First-principles data

Within LAK, Ti2SnSr3O9 (P4/mmm) (remark: doubtful) is found to have a hole mass (harmonic mean over directions) of 1.218 m_e.